DFT results

According to r2SCAN meta-GGA, Ca1 In1 Y1 (No. 156) has an elastic stiffness C11 of 88.7 GPa, an elastic stiffness C12 of 37.6 GPa, an elastic stiffness C13 of 17.6 GPa, an elastic stiffness C33 of 76.6 GPa, an elastic stiffness C44 of 34.6 GPa and an elastic stiffness C14 of -2.1 GPa.
According to r2SCAN meta-GGA, Au6 Ba1 Sr2 (No. 191) has an elastic stiffness C11 of 106 GPa, an elastic stiffness C12 of 78.4 GPa, an elastic stiffness C13 of 34.8 GPa, an elastic stiffness C33 of 51.8 GPa and an elastic stiffness C44 of 20.7 GPa.
According to r2SCAN meta-GGA, Cu1 Pt3 Rh2 (No. 123) has an elastic stiffness C11 of 400 GPa, an elastic stiffness C12 of 155 GPa, an elastic stiffness C13 of 196 GPa, an elastic stiffness C33 of 311 GPa, an elastic stiffness C44 of 121 GPa and an elastic stiffness C66 of 83.5 GPa.
At the r2SCAN+rVV10 level, C₈H₆N₃NaO₂ (No. 15) shows an elastic stiffness C44 of 14.4 GPa, an elastic stiffness C55 of 8.9 GPa, an elastic stiffness C66 of 8.4 GPa, an elastic stiffness C15 of -5.2 GPa, an elastic stiffness C25 of 2.3 GPa and an elastic stiffness C35 of -0.8 GPa.
At the r2SCAN+rVV10 level, C2H10GaN (C2/c) shows an elastic stiffness C44 of 4.9 GPa, an elastic stiffness C55 of 5.0 GPa, an elastic stiffness C66 of 5.4 GPa, an elastic stiffness C15 of 0.7 GPa, an elastic stiffness C25 of 1.2 GPa and an elastic stiffness C35 of -2.0 GPa.
According to r2SCAN+rVV10, As3 Ba6 O1 (No. 36) has an elastic stiffness C11 of 45.7 GPa, an elastic stiffness C12 of 16.8 GPa, an elastic stiffness C13 of 18.4 GPa, an elastic stiffness C22 of 46.2 GPa, an elastic stiffness C23 of 18.0 GPa and an elastic stiffness C33 of 55.4 GPa.
At the r2SCAN meta-GGA level, Ag4 Au7 Pd1 (No. 2) shows an elastic stiffness C45 of -1.1 GPa, an elastic stiffness C46 of 12.1 GPa and an elastic stiffness C56 of -0.5 GPa.
According to r2SCAN+rVV10, C₈H₁₈N₂S (No. 2) has an elastic stiffness C11 of 16.5 GPa, an elastic stiffness C12 of 5.8 GPa, an elastic stiffness C13 of 3.9 GPa, an elastic stiffness C22 of 22.2 GPa, an elastic stiffness C23 of 3.8 GPa and an elastic stiffness C33 of 17.7 GPa.
At the r2SCAN meta-GGA level, Ag4 La1 Mg2 Y1 (No. 166) shows an elastic stiffness C11 of 94.5 GPa, an elastic stiffness C12 of 53.0 GPa, an elastic stiffness C13 of 54.1 GPa, an elastic stiffness C33 of 56.4 GPa, an elastic stiffness C44 of 19.0 GPa and an elastic stiffness C14 of -2.0 GPa.
At the r2SCAN meta-GGA level, Au15 Pd1 (No. 187) shows an elastic stiffness C11 of 197 GPa, an elastic stiffness C12 of 152 GPa, an elastic stiffness C13 of 125 GPa, an elastic stiffness C33 of 193 GPa and an elastic stiffness C44 of 18.4 GPa.
At the r2SCAN meta-GGA level, Cr2 O10 Rb2 U1 (No. 2) shows an elastic stiffness C24 of -5.9 GPa, an elastic stiffness C25 of -1.4 GPa, an elastic stiffness C26 of -6.6 GPa, an elastic stiffness C34 of -8.4 GPa, an elastic stiffness C35 of -7.3 GPa and an elastic stiffness C36 of -1.8 GPa.
At the r2SCAN meta-GGA level, Ca2PtGaO6 (P21/c) shows an elastic stiffness C11 of 259 GPa, an elastic stiffness C12 of 139 GPa, an elastic stiffness C13 of 129 GPa, an elastic stiffness C22 of 276 GPa, an elastic stiffness C23 of 132 GPa and an elastic stiffness C33 of 285 GPa.
At the r2SCAN+U level, Co1 Mg1 O6 Sr3 (No. 15) shows an elastic stiffness C46 of -9.3 GPa.
According to r2SCAN+rVV10, C₂₄H₁₄O₄ (No. 2) has an elastic stiffness C11 of 16.6 GPa, an elastic stiffness C12 of 14.5 GPa, an elastic stiffness C13 of 5.6 GPa, an elastic stiffness C22 of 28.0 GPa, an elastic stiffness C23 of 5.6 GPa and an elastic stiffness C33 of 42.6 GPa.
At the r2SCAN meta-GGA level, Ni3 Pd1 Zr4 (No. 25) shows an elastic stiffness C44 of 83.1 GPa, an elastic stiffness C55 of 9.0 GPa and an elastic stiffness C66 of 69.9 GPa.
According to r2SCAN meta-GGA, Ti1 V5 (No. 2) has an elastic stiffness C44 of 59.2 GPa, an elastic stiffness C55 of 64.7 GPa, an elastic stiffness C66 of 50.7 GPa, an elastic stiffness C14 of -2.2 GPa, an elastic stiffness C15 of 1.3 GPa and an elastic stiffness C16 of -12.5 GPa.
At the r2SCAN meta-GGA level, Au4 Cu4 In1 (No. 87) shows an elastic stiffness C16 of 8.4 GPa.
At the r2SCAN+rVV10 level, C₁₀H₁₄ (No. 14) shows an elastic stiffness C11 of 12.9 GPa, an elastic stiffness C12 of 8.2 GPa, an elastic stiffness C13 of 6.0 GPa, an elastic stiffness C22 of 11.3 GPa, an elastic stiffness C23 of 6.4 GPa and an elastic stiffness C33 of 13.3 GPa.
According to r2SCAN meta-GGA, Al3 La3 Ni2 (No. 63) has an elastic stiffness C44 of 16.4 GPa, an elastic stiffness C55 of 30.2 GPa and an elastic stiffness C66 of 17.5 GPa.
At the r2SCAN meta-GGA level, Gd1 K1 O12 P4 (No. 15) shows an elastic stiffness C46 of 7.9 GPa.
At the r2SCAN+rVV10 level, ordered KTe₀.₅Se₁.₅ (No. 14) shows an elastic stiffness C46 of -1.3 GPa.
At the r2SCAN meta-GGA level, Ga1 N1 O1 Zn1 (No. 29) shows an elastic stiffness C11 of 282 GPa, an elastic stiffness C12 of 128 GPa, an elastic stiffness C13 of 101 GPa, an elastic stiffness C22 of 275 GPa, an elastic stiffness C23 of 102 GPa and an elastic stiffness C33 of 311 GPa.
At the r2SCAN+U level, Cr2 Mn3 Ni1 O24 P6 (No. 1) shows an elastic stiffness C11 of 221 GPa, an elastic stiffness C12 of 113 GPa, an elastic stiffness C13 of 111 GPa, an elastic stiffness C22 of 236 GPa, an elastic stiffness C23 of 122 GPa and an elastic stiffness C33 of 233 GPa.
According to r2SCAN+rVV10, La3PN (P21/m) has an elastic stiffness C11 of 72.6 GPa, an elastic stiffness C12 of 25.1 GPa, an elastic stiffness C13 of 26.5 GPa, an elastic stiffness C22 of 71.9 GPa, an elastic stiffness C23 of 27.2 GPa and an elastic stiffness C33 of 67.0 GPa.